Computed values

compound & symmetry & theory & solar-weighted absorptance of a planar surface [%] & Q$_{LSP}$ (−ε′/ε″) at 350 nm & spectral reflectance at 350 nm [%] & daylight transmittance at a film thickness of 10 nm [%] & reflectance difference between polarizations at 350 nm [points] & median-to-maximum ratio of the plasma frequencies along the three principal axes \\
\hline
Sr2MgGe2 & P4/mbm & DFT (r2SCAN) & 58 & 0.16 & 48 & 39 & 23 & 1 \\